Calculated properties

r2SCAN + Landauer transport run on the (50-54) twin boundary in WC-type TaN (remark: this method missed its lab check on pure metals' clean boundaries; a lower structure may exist; sensitive to the cell, as the crystal has few channels; may not be converged) finished: RA = 82.9 fΩ m², 1 − T̄ (T̄ = mean electron transmission probability) = 72.4 %, Landauer G/A = 0.008735 ×10¹⁵ S/m²